{"compound": "Cu", "space_group": "#225", "system": "interstitial C at the dislocation whose line lies at 60° to its 1/2⟨110⟩ Burgers vector, 1/2⟨110⟩(111) slip system, dislocation line along ⟨110⟩, one defect every 7.6 Å along the dislocation", "method": "r2SCAN on PBEsol geometries", "remark": "this method missed its lab check", "binding energy to the dislocation (positive if they attract) [eV]": 0.43}
{"compound": "splitting of surface-bound BC into surface-bound B and C atoms on (111)-oriented, Si-terminated CoSi2", "method": "rev-vdW-DF2", "remark": "not checked against measurements; the surface itself rearranges", "reaction energy (each species adsorbed separately) [eV]": 1.18}
{"compound": "t-phase HfO2 (P42/nmc) with 6.25% Sc (cation-site basis) and 1.56% compensating O vacancies (O-site basis)", "system": "polar-phase (001) in-plane lattice, ε∥ = -2%, this phase in its lowest-energy epitaxial orientation, single quasirandom Hf30Sc2O63 supercell", "method": "GGA-PBEsol", "remark": "the same calculation in r2SCAN+rVV10 missed its lab check", "mean static permittivity (at fixed strain)": 46.1, "static permittivity normal to the film (at fixed strain, with its fourfold axis in the film's plane)": 67.1, "lowest principal static permittivity (at fixed strain)": 19.2, "middle principal static permittivity (at fixed strain)": 50.1, "highest principal static permittivity (at fixed strain)": 69.0}
{"compound": "gas-phase dissociation AlMe2(NHMe)⁺ → AlMe(NHMe)⁺ + CH3", "method": "ωB97M-V//ωB97X-D3(BJ)", "remark": "not checked against measurements", "dissociation energy at 0 K [eV]": 1.64}
{"compound": "α-Al2O3", "space_group": "R-3c", "system": "As on Al's site, charge +2, no free-carrier scattering, 1e20 defects/cm³, averaged over directions", "method": "HSE06 (partly with r2SCAN force constants) + T-matrix and Boltzmann transport", "remark": "the same calculation in r2SCAN missed its lab check on dopants that give free carriers; the defect's scattering is probably a little low", "reduction of the lattice thermal conductivity at 300 K [%]": 17, "added thermal resistivity at 300 K [m K/kW]": 5.3}
{"compound": "NiSi", "space_group": "#62", "system": "Cu substituting for Ni", "method": "LAK + defect scattering theory", "remark": "not checked against measurements", "residual resistivity in the dilute limit (averaged over directions) [μΩ cm per at.%]": 2.13}
{"compound": "amorphous SiO2 film surface with an areal OH density of 4.1/nm²", "system": "reaction [CH3O3S]* + MoCl5 → Cl* + [CH3O3S]MoCl4 at a full inhibitor layer of methanesulfonic acid (bound by MeSO3H + OH* → CH3SO3* + H2O; 3.4 per nm²), less one molecule per cell,, supercell area 1.45 nm², p_gas = 10 Pa", "method": "transition-state theory on optB88-vdW//r2SCAN+rVV10", "remark": "not checked against measurements; a higher saddle may lie on the way; from a constrained structure, not a true saddle; one patch of a glass that a learned potential made; the slab has a lower form; with estimated vibrations", "log10 of the net rate per site in s⁻¹, ignoring competing reactions (250 °C)": -3.9, "log10 of the net rate per site in s⁻¹, ignoring competing reactions (400 °C)": -3.3, "log10 of the net rate per site in s⁻¹, ignoring competing reactions (550 °C)": -2.9}
{"compound": "surface reaction Co(C2H5)Cl(ads) + H(ads) → CoCl(ads) + C2H6(ads) on Co(0001)", "method": "harmonic transition-state theory on optB88-vdW//rev-vdW-DF2", "remark": "the same calculation in rev-vdW-DF2 missed its lab check on barriers; the saddle is only one stage's, and another may be higher; DFT didn't follow the whole path", "log10 of the forward rate constant in s⁻¹ (200 °C, per site at unit coverages)": 6.3, "log10 of the forward rate constant in s⁻¹ (300 °C, per site at unit coverages)": 7.6, "log10 of the forward rate constant in s⁻¹ (400 °C, per site at unit coverages)": 8.5, "log10 of the backward rate constant in s⁻¹ (300 °C, per site at unit coverages)": 7.2}
{"compound": "4H-SiC", "system": "Ti interstitial, 4H polytype, charge +2, spin 1, about C3v symmetry, nucleus: Ti with 6 C at 2.09 to 2.34 Å and 6 Si at 2.22 to 2.53 Å, part of the defect and with the most spin", "method": "DD-PBE0 on HSE06 geometries", "remark": "not checked against measurements", "quadrupole coupling eQVzz/h of ⁴⁷Ti [MHz]": 36.0}
{"compound": "reaction Ti(C6H6)* → Ti(cyclo[CCHCHCHCHCH])* + H* on Si-terminated C54-TiSi2(111)", "method": "harmonic transition-state theory on RPBE//rev-vdW-DF2", "remark": "the barrier may be too low, as DFT didn't follow the whole path", "log10 of the forward rate constant in s⁻¹ (200 °C)": -8.2, "log10 of the forward rate constant in s⁻¹ (300 °C)": -4.6, "log10 of the forward rate constant in s⁻¹ (400 °C)": -2.1, "log10 of the backward rate constant in s⁻¹ (300 °C, per site at unit coverages)": 0.6}
{"compound": "CsCl-type NiAl(110) under a thin melt-quenched SiC layer", "system": "layer of 43 atoms per nm², mean of 2 samples, 93 Å² surface cell", "method": "r2SCAN + Boltzmann transport", "remark": "this method missed its lab check on pure metals; a learned potential made the layer", "diffuseness 1 - p of electron scattering (share of drift momentum lost, 0 if specular)": 0.973, "added resistivity times thickness per surface of a thick film (averaged over current directions) [μΩ cm nm]": 13.48, "added resistivity times thickness per surface of a thick film (current along [001]) [μΩ cm nm]": 8.94, "added resistivity times thickness per surface of a thick film (current along [1-10]) [μΩ cm nm]": 18.04}
{"compound": "pristine iridium (111) substrate", "system": "Cl atom (bonded to 3 Ir of the surface; one of 2 alike) of the adsorbed product of the step MoO2Cl* → MoO2* + Cl* (earlier: MoO2Cl2 dissociates at its bond to Cl), surface coverage 0.98 nm⁻²", "method": "r2SCAN ΔSCF on r2SCAN+rVV10 geometries", "remark": "its lab check passed, but had no case like this; the product may have lower forms", "core-level Cl 2p3/2 binding energy (from the Fermi level, calibrated to one measured line) [eV]": 198.70}